DFT results

When molybdenum thermal ALD on Mo(321) with Mo((CH3)3CN)2(N(CH3)2)2 in the first half-cycle and O2 in the second (doses: 10 Pa for 2 s then 100 Pa for 10 s, with 5 s purges) is calculated with a mean-field microkinetic model on RPBE//rev-vdW-DF2 (worse than guessing on published processes) (remark: this model missed its lab check; every site acts as a step edge in the model; the model has no sink for the precursor's carbon, so any that stays limits growth; saturation is unsure, as dense layers rebuild the surface; no growth of Mo, with solid Mo4O11 favoured; that may be false, as this functional puts deposition too far uphill), the net Mo growth per cycle (100 °C) is 0.00 atoms/nm², the net Mo growth per cycle (200 °C) is 0.00 atoms/nm², the net Mo growth per cycle (300 °C) is 0.00 atoms/nm² and the net Mo growth per cycle (400 °C) is 0.00 atoms/nm².